PBEsol (partly with r²SCAN force constants) + T-matrix and Boltzmann transport predicts that C-site Sn (Sn_C) in 3C-silicon carbide in #216 (defect conc. 1E20/cm3, q = +2, 2 unpaired e⁻, excl. free-carrier scattering) (remark: the same calculation in r2SCAN missed its lab check on dopants that give free carriers; the defect's scattering is probably a little low; leaves out scattering by the defect's spin or reorientation; may not be converged in the phonon mesh; rough, as its electronic state depends on the k-points) has a reduction of the lattice thermal conductivity at 300 K of 71 % and an added thermal resistivity at 300 K of 5.1 m K/kW.
transition-state theory on HSE06-D3(BJ)//r²SCAN+rVV10 predicts that the reaction N-Ti(NMe2)3* + NH3 + NH3 → N-Ti(NH2)(NMe2)2* + HNMe2 + NH3 (co-reactant's ligand exchange; following N-H* + Ti(NMe2)4 → N-Ti(NMe2)3* + HNMe2; the grafted Ti is bonded to one NH of the surface) on β-Si3N4(0001) terminated with 6.0 NH2 and 6.0 NH groups per nm² (A_cell = 1.50 nm²) (remark: r2SCAN+rVV10 missed its lab check on barriers) has a log10 of the rate constant of crossing the barrier in s⁻¹ (from the adsorbed state, 100 °C) of -0.8, a log10 of the rate constant of crossing the barrier in s⁻¹ (from the adsorbed state, 200 °C) of 1.7, a log10 of the rate constant of crossing the barrier in s⁻¹ (from the adsorbed state, 300 °C) of 3.3 and a log10 of the rate constant of crossing the barrier in s⁻¹ (from the adsorbed state, 400 °C) of 4.5.